Simulation summary

Formula  System  Functional  Remark  Result
the gas-phase dissociative electron attachment e⁻ + IrF3(NH2) → IrF2(NH2) + F⁻  -  CCSD(T)//ωB97X-D3(BJ)  not checked against measurements  thermochemical onset at 0 K 0.13 eV
gas-phase ion-pair formation e⁻ + SnH2Et2 → SnHEt2⁺ + H⁻ + e⁻  -  B2GP-PLYP-D3(BJ)//ωB97X-D3(BJ)  not checked against measurements  thermochemical onset at 0 K 9.10 eV
Ca-substituted polar orthorhombic Hf0.5Zr0.5O2 with Ca on 3.12% of cation sites and 1.56% of the O sites vacant to compensate it  (111) thin film, +3% epitaxial strain, one Zr16Hf15CaO63 SQS supercell, lowest unconstrained path found for ferroelectric switching of 32 f.u.  HSE06 on r2SCAN+rVV10 geometries  not checked against measurements; the saddle is unconfirmed  energy barrier to polarisation reversal, ΔEb 4.9 meV per formula unit
clean Si(001)-2×1, strained by −1.5% in its plane  reaction In (adatom) + Si (top layer) → In (top layer) + Si (adatom) (incorporation of an adatom), 2.29 nm² cell  r2SCAN+rVV10  -  mean bond length ⟨d(In–host)⟩ in the adatom configuration 2.74 Å; average distance from the top-layer In atom to its bonded host neighbors 2.61 Å